HSE06 gives the B_Si-C_Si complex in 3C-silicon carbide (F-43m) (3C polytype, charge 0, spin 1/2, about Cs symmetry, nucleus: C with 1 C at 1.57 Å and 2 Si at 1.91 Å, with the most spin) an A_iso(¹³C) of 98.9 MHz, an anisotropic ¹³C HFC A_aniso (A∥ = A_iso + 2A_aniso) of 60.7 MHz, a ∫(ρ↑ − ρ↓) dV over the atom's Voronoi cell of 0.667 electrons, an integrated s spin density inside the atomic PAW sphere of 0.026 electrons and a net p-electron spin within the atom's projector augmented-wave sphere of 0.341 electrons. DD-PBE0 on HSE06 geometries predicts that the Al_C-Be_C complex in cubic diamond (carbon) (charge +1, spin 1, about C3v symmetry, nucleus: C with 4 C at 1.52 to 1.55 Å, 1.52 Å from the atom with the most spin, mean of 6 alike) has an A_iso(¹³C) of -2.53 MHz, an anisotropic ¹³C HFC A_aniso (A∥ = A_iso + 2A_aniso) of 1.85 MHz and a ∫(ρ↑ − ρ↓) dV over the atom's Voronoi cell of 0.021 electrons.